DFT results

When LaSi5 in C2/m is calculated with DFT-r2SCAN, the total magnetic moment per atom is 0.0 μB/atom.